{"formula": "adsorbate-free Ru(0001)", "case": "C atom (bonded to H, N and 2 C; C-N 1.48 Å, C-C 1.52 to 1.53 Å) of intact adsorbed SiH3(NiPr2), coverage 0.99 × 10¹⁴ cm⁻²", "xc": "PBEsol ΔSCF on r2SCAN+rVV10 geometries", "remark": "its lab check passed, but had no case like this; at best metastable, as a reacted form is lower", "Fermi-referenced C 1s XPS binding energy calibrated to a single measured peak [eV]": 285.34}
{"formula": "H-WSTe/WSe2 van der Waals bilayer with AbA CbC stacking (Janus monolayer on top, ordered S-W-Te upward)", "case": "stacking sequence read from the bottom up, capital letters denote anions, lattice-matched by strain", "xc": "optB86b-vdW", "remark": "not checked against measurements; sensitive to the choice of valence shells", "relative energy with respect to AbA BaB stacking [meV per unit cell]": 12.31, "interlayer distance between facing atomic planes [Å]": 3.123}
{"formula": "Si(110) slab with H atoms on the remaining surface sites", "case": "band of the antisymmetric deformation of SiH3 bonded to Si (2 modes per cell) at the reacting site before the step Si2H5* → SiH* + SiH4(g) (at two bonded surface atoms (Si-Si2H5 and Si-H)), computational cell 1.3 nm² in area", "xc": "PBEsol", "remark": "not checked against measurements", "out-of-plane IR intensity per cell [km/mol]": 28}
{"formula": "amorphous InGaZnO4 of low density (5.53 g/cm³)", "case": "Ga atom (bonded to 4 O; 3.58 Å from the defect) at an O vacancy (charge +2; the missing O was bonded to 1 In, 1 Ga and 1 Zn; nearest metals Ga at 2.0 Å, Zn at 2.1 Å, In at 2.3 Å, Ga at 2.6 Å and Ga at 3.3 Å)", "xc": "HSE06 on r2SCAN geometries", "remark": "such values missed their lab check; a learned potential made the glass; includes a lasting rearrangement of the glass", "C_Q(⁷¹Ga) [MHz]": 22.8}
{"formula": "β-Ga2O3", "sg": "C2/m", "case": "nitrogen in an interstitial position, charge +2, spin 1/2, about C1 symmetry, nucleus: N with 2 O at 1.30 to 1.35 Å and 1 Ga at 1.98 Å, part of the defect and with the most spin", "xc": "HSE06", "¹⁴N Fermi contact hyperfine constant [MHz]": 44.5, "axial part b of the ¹⁴N hyperfine interaction (A∥ = a_iso + 2b) [MHz]": 39.5, "C_Q(¹⁴N) [MHz]": 4.97, "nuclear quadrupole coupling asymmetry η": 0.40, "spin-up minus spin-down electron count in the atom's Voronoi cell [electrons]": 0.633, "site-projected net spin of s character (PAW sphere) [electrons]": 0.023}
{"formula": "monoclinic HfO2", "sg": "P21/c", "case": "interstitial Rh, net spin 1 μB at charge +4 and 0 μB at charge +3", "xc": "r2SCAN", "remark": "an unsure charge correction; one charge would lose its carrier to a band", "offset ΔQ of the potential energy curve minima for charge states +4 and +3 [amu^½ Å]": 1.65, "largest atomic displacement between the +4 and +3 charge states [Å]": 0.06}
{"formula": "TiO2:Al (rutile, 2 Al_Ti + 1 V_O in 16 f.u.)", "case": "lowest arrangement found, (110) film at 0% biaxial strain, space group Fmm2", "xc": "LDA", "remark": "not checked against measurements; for one orientation of the dopants", "energy of the strained cell relative to the stress-free cell [meV per formula unit]": 0.0, "mean of the two in-plane principal stresses (tension taken as positive) [GPa]": 0.0}
{"formula": "the reaction MoI* + H* → Mo* + HI* on Mo(321)", "xc": "RPBE//rev-vdW-DF2", "remark": "no saddle, and the path may rise further; the top lies below the separated reactants or products", "energy of the highest point on the proposed path relative to the reactants adsorbed separately [eV]": 2.09}
{"formula": "cubic Cu2O", "sg": "Pn-3m", "case": "tin dopant on a copper site", "xc": "HSE06", "Sn–O nearest-neighbour bond length for charge +1 [Å]": 2.20, "Sn dopant offset from the lattice site at q = +1 [Å]": 0.04, "Sn–O nearest-neighbour bond length for charge 0 [Å]": 2.27, "Sn dopant offset from the lattice site at q = 0 [Å]": 0.01, "Sn–O nearest-neighbour bond length for charge -1 [Å]": 2.30, "Sn dopant offset from the lattice site at q = -1 [Å]": 0.01}
{"formula": "amorphous WO3 with 4.1 OH per nm² (a model of tungsten's native oxide)", "case": "bis(ethylcyclopentadienyl)ruthenium adsorbed on a full inhibitor layer of trimethoxy(propyl)silane (bound by Si(nPr)(OMe)3 + H* → SiC5H13O2* + CH4O; 2.0 per nm²), less one molecule per cell,, 1.46 nm² cell, gas at 10 Pa", "xc": "transition-state theory on r2SCAN+rVV10", "remark": "not checked against measurements; one patch of a glass that a learned potential made; with estimated vibrations", "base-10 logarithm of the equilibrium fractional coverage of the intact adsorbate at 250 °C, without reactions": -5.2}
{"formula": "gas-phase dissociation ZnEt(CF3)⁺ → Zn(CF3)⁺ + C2H5", "xc": "ωB97M-V//ωB97X-D3(BJ)", "remark": "not checked against measurements", "D(0 K) [eV]": 1.89}
{"formula": "α-Al2O3 (0001), clean surface", "case": "ligand transfer O* + MoF6 → O-MoF5* + F*, which hands F to a top Al atom (originally bonded to 3 O), periodic surface cell, 1.37 nm² in area", "xc": "RPBE//r2SCAN+rVV10", "remark": "not checked against measurements", "binding energy of the reactant on the surface before reaction (negative if bound) [eV]": -1.14}
{"formula": "beta-ZrF4 (100)", "case": "ligand transfer F* + AlCl(CH3)2 → Cl* + AlF(CH3)2, which hands Cl to a top Zr atom (originally bonded to 6 F; already with 1 Cl in place of as many F), periodic surface cell, 1.54 nm² in area", "xc": "transition-state theory on RPBE//r2SCAN+rVV10", "remark": "r2SCAN+rVV10 missed its lab check on barriers; a higher saddle may lie on the way; a lower path may exist; the products lie above the transition state", "log10 of the rate of passing over the activation barrier in s⁻¹ per available site, gas reactant at 1 Torr, 350 °C": -5.1, "base-10 logarithm of the forward rate constant in s⁻¹ at 150 °C, with the adsorbed state as the initial state": 3.8, "base-10 logarithm of the forward rate constant in s⁻¹ at 250 °C, with the adsorbed state as the initial state": 5.4, "base-10 logarithm of the forward rate constant in s⁻¹ at 350 °C, with the adsorbed state as the initial state": 6.5}
{"formula": "gaseous MoO2(OEt)", "case": "name: ethoxodioxomolybdenum", "xc": "binary-encounter-Bethe (BEB) theory on Hartree-Fock orbitals with an ωB97M-V threshold", "remark": "not checked against measurements; Hartree-Fock's electronic state may differ from DFT's", "10 eV total electron ionisation (EI) cross-section [Å²]": 0.0716, "12 eV total electron ionisation (EI) cross-section [Å²]": 0.220, "15 eV total electron ionisation (EI) cross-section [Å²]": 0.856, "20 eV total electron ionisation (EI) cross-section [Å²]": 3.24, "30 eV total electron ionisation (EI) cross-section [Å²]": 7.31, "50 eV total electron ionisation (EI) cross-section [Å²]": 11.2}
{"formula": "N_O defect in a-In-Ga-O (In/Ga = 3/1)", "case": "O site originally coordinated by two Ga at 1.81 and 1.99 Å and one In at 2.10 Å", "xc": "HSE06", "remark": "a learned potential made the glass; not checked against measurements, and a related check on crystals missed; a single hole may be bound too weakly; one site in one model", "(0/1+) donor level below the conduction band [eV]": -0.12, "(0/1+) donor level above the valence band [eV]": 2.40}
{"formula": "[Ga(OH)4]⁻ in aqueous solution", "case": "tetrahedral shape, 2S + 1 = 1", "xc": "B3LYP-D4/C-PCM with no outer waters", "Ga–OH bond length [Å]": 1.868}
{"formula": "hexagonal IrAl3", "sg": "P63/mmc", "case": "Al lattice sites left vacant at random, 8% of Al sites, equivalent to 6.2 per 100 total lattice sites", "xc": "r2SCAN on PBEsol geometries", "remark": "the perfect host distorts too", "N(E_F) [states/(eV atom)]": 0.18}
{"formula": "near-interfacial V_O in an amorphous ZrO2/Al2O3 bilayer, both layers amorphous", "case": "distance to interface 1 = 0.1 Å, in a-Al2O3, nearest neighbors 1 × Al, 2 × Zr", "xc": "HSE06", "remark": "one site in one model; one charge is only metastable; the glass itself may hold the carrier; this method missed its lab check", "E(-1/-2) − E_V, with E_V of amorphous ZrO2 [eV]": 5.08, "(-1/-2) charge transition level below the CBM of amorphous ZrO2 [eV]": -0.02, "E(-1/-2) − E_V, with E_V of amorphous Al2O3 [eV]": 5.13, "(-1/-2) charge transition level below the CBM of amorphous Al2O3 [eV]": 0.31}
{"formula": "hydroxylated hexagonal La2O3(0001), with 10.0 OH per nm²", "case": "band of the bend of OH bonded to two La (mixed with the bend of OH bonded to three La; the lower in wavenumber of 2 such; one mode per cell), 1.2 nm² cell", "xc": "rev-vdW-DF2", "remark": "not checked against measurements; one of several forms of this termination", "out-of-plane IR intensity per cell [km/mol]": 7.8}
{"formula": "SiO2 on Si(001) under 1.5% biaxial tension", "case": "interstitial H (charge +1; 0.4 Å into the amorphous SiO2 from the interface; nearest its centre are H at 0.0 Å, Si at 1.5 Å and O at 2.4 Å) in a stack", "xc": "PBEsol on HSE06 geometries", "remark": "atoms' shifts narrowly missed their lab check; one small model of the interface; includes a wider rearrangement of the stack", "change in initial-state Si 2p binding energy caused by the defect at one atom 3.0 Å from its centre [eV]": 1.43, "change in initial-state Si 2p binding energy caused by the defect at one atom 3.1 Å from its centre [eV]": 0.89, "change in initial-state O 1s binding energy caused by the defect at one atom 3.1 Å from its centre [eV]": 0.31, "initial-state ΔBE(Si 2p) due to the defect (avg. of 2 atoms, 3.2 Å from defect center) [eV]": 0.36, "change in initial-state Si 2p binding energy caused by the defect at one atom 3.3 Å from its centre [eV]": 0.37, "change in initial-state O 1s binding energy caused by the defect at one atom 3.5 Å from its centre [eV]": 0.28}
{"formula": "antipolar orthorhombic Pbca Hf0.5Zr0.5O2 with a magnesium cation fraction of 3.12% and a compensating oxygen-vacancy concentration of 1.56% of O sites", "case": "polar-phase (001) in-plane lattice, ε_∥ = -2%, this phase in its lowest-energy epitaxial orientation, single quasirandom Zr16Hf15MgO63 supercell", "xc": "r2SCAN+rVV10", "cell volume normalised by the number of cation sites [Å³]": 33.25, "average in-plane stress (positive = tensile, negative = compressive) [GPa]": -0.3}
{"formula": "amorphous oxide with a metal composition of In:Ga:Zn = 1:1:4", "case": "Zn atom (bonded to 5 O at 1.96 to 2.18 Å), pristine structure from quench run 4", "xc": "HSE06 on r2SCAN geometries", "remark": "such values missed their lab check; a learned potential made the glass", "⁶⁷Zn quadrupolar coupling constant C_Q [MHz]": -18.8}
{"formula": "rutile TiO2", "sg": "P42/mnm", "case": "copper dopant on a titanium site, charge +2, spin 5/2, about C1 symmetry, nucleus: O with 3 Ti at 1.91 to 2.00 Å, 3.51 Å from the atom with the most spin, mean of 2 alike", "xc": "PBEsol on HSE06 geometries", "remark": "a lower, rearranged state exists; not a gapped ground state in this method", "Fermi contact hyperfine coupling a_iso of ¹⁷O [MHz]": -1.19, "b(¹⁷O) in A∥ = a + 2b [MHz]": -1.26, "¹⁷O quadrupole coupling constant [MHz]": 1.16, "spin-up minus spin-down electron count in the atom's Voronoi cell [electrons]": 0.047}
{"formula": "cubic ScAl3", "sg": "Pm-3m", "case": "Ge substituting for Al at the (111) antiphase boundary, fault vector 1/2[1-10]", "xc": "r2SCAN (VASP)", "Bader charge on Ge at the site closest to the fault plane [e]": -1.4, "d_min(Ge–Al) at the site closest to the fault plane [Å]": 2.791, "off-site shift Δr(Ge) at the site closest to the fault [Å]": 0.04, "germanium Bader net charge away from the fault (bulk-like site) [e]": -1.4, "shortest Ge–Sc bond length far from the fault [Å]": 2.830, "off-center displacement of Ge far from the fault [Å]": 0.00}
{"formula": "α-GaN", "case": "nickel in an interstitial position, charge +2, spin 1, about C3v symmetry, nucleus: Ga with 4 N at 1.84 to 2.06 Å and 1 Ni at 2.29 Å, 2.29 Å from the atom with the most spin, mean of 3 alike", "xc": "r2SCAN on HSE06 geometries", "remark": "the isotropic part lacks core polarization; in a test radical the isotropic part was over 25% off the all-electron value", "isotropic hyperfine parameter a(⁶⁹Ga) [MHz]": -17.1, "axial hyperfine coupling constant b of ⁶⁹Ga (with A∥ = a + 2b) [MHz]": 0.63}
{"formula": "cubic Sc2O3", "sg": "Ia-3", "case": "hydrogen dopant on an oxygen site", "xc": "DD-RSH-CAM", "remark": "this method missed its lab check on levels", "FWHM at 300 K of the luminescence from hole capture by a centre of charge 0 [eV]": 0.71}
{"formula": "clean (110) surface of tungsten", "case": "etch step NF3(g) → F (on 1 W) + NF2 (on 1 W) (NF3 breaking its N-F bond), periodic surface cell, 1.13 nm² in area", "xc": "r2SCAN+rVV10", "transition-state Bader charge of the reacting N atom [e]": 0.62, "transition-state Bader charge of the reacting F atom [e]": -0.33}
{"formula": "non-crystalline In-Ga oxide of metal composition In:Ga = 1:1", "case": "Ga atom (bonded to 5 O; 3.76 Å from the defect) at interstitial H (charge -1; as H on metal; nearest metals Ga at 1.6 Å, In at 1.8 Å, Ga at 3.3 Å, In at 3.3 Å and In at 3.5 Å)", "xc": "r2SCAN", "remark": "such values missed their lab check; a learned potential made the glass; usually not the lowest form at this charge; includes a lasting rearrangement of the glass", "C_Q(⁷¹Ga) [MHz]": -20.2, "asymmetry parameter of the nuclear quadrupole interaction": 0.36}
{"formula": "hydroxylated monoclinic ZrO2 (-111) surface with a bridging OH density of 4.5 nm⁻²", "case": "reaction O-H* + HfCl4 → O-HfCl3* + HCl at a full inhibitor layer of butanal (bound by butanal + H* → C4H9O*; 3.0 per nm²), less one molecule per cell,, 1.33 nm² of surface per supercell", "xc": "ωB97M-V//r2SCAN+rVV10", "remark": "not checked against measurements", "ΔE_r for non-interacting reactants going to non-interacting products [eV]": -1.69}
{"formula": "gaseous IrH2F2⁻", "case": "anion of: difluorodihydridoiridium", "xc": "ωB97M-V//ωB97X-D3(BJ)", "spin degeneracy of the electronic ground state": 1}
{"formula": "bulk SnF4", "sg": "I4/mmm", "case": "etch reaction SnF4(s) + H(Me2amd)(g) → SnF3(Me2amd)(g) + HF(g) (Me2amd = N,N'-dimethylacetamidinate)", "xc": "ωB97M-V//r2SCAN+rVV10", "remark": "only r2SCAN+rVV10 has a lab check's verdict", "overall reaction energy per atom removed [eV]": 1.31}
{"formula": "reaction IrCp(CO)2* + O* → Ir(cyclo[CCHCHCHCH])(CO)2* + OH* on Ir(111)", "xc": "harmonic transition-state theory on r2SCAN+rVV10//rev-vdW-DF2", "remark": "the same calculation in rev-vdW-DF2 missed its lab check on barriers", "log10(k_f/s⁻¹) at 200 °C, per site at unit coverages": -0.3, "log10(k_f/s⁻¹) at 300 °C, per site at unit coverages": 2.2, "log10(k_f/s⁻¹) at 400 °C, per site at unit coverages": 3.9, "300 °C reverse rate constant per site at unit coverages, log10(k/s⁻¹)": 0.2}